Simulation summary

Task: estimate the r²SCAN+rVV10 result for the band of the bend of OH bonded to Ga and Si (one mode per cell) at the reacting site after the step O-SiMe3* + GaMe3 → O-GaMe2* + SiMe4 (earlier: SiMe3(NMe2) binds at O-H and loses NMe2 as HNMe2) on hydroxylated (101) face of α-cristobalite SiO₂ with 4.9 OH nm⁻² present as single silanols (1.6 nm² cell) (remark: not checked against measurements; the product may have lower forms).
Answer: IR intensity per cell with the field normal to the surface 77 km/mol